With HSE06-D3(BJ)//r2SCAN+rVV10 with a ωB97M-V cluster correction, we obtain for the reaction O-H* + SiMe(OMe)3 + H2O → O-SiMe(OMe)2* + MeOH + H2O (first ligand exchange) on (101)-oriented alpha-cristobalite SiO2 with a silanol number of 4.9 OH/nm2 (all single silanols) (periodic cell with a 1.63 nm² cross section) (remark: r2SCAN+rVV10 missed its lab check on barriers) an Ea (from the adsorbed state) of 1.40 eV, a TS energy relative to isolated reactants of -0.43 eV, a reverse barrier from the adsorbed products of 1.36 eV and an overall activation energy (maximum energy increase from any state to any later state, including desorption) of 1.40 eV.